When rhombohedral InScO3 (#161) (at 20 GPa) is calculated with PBE, the electron effective mass m* is 0.43 m_0.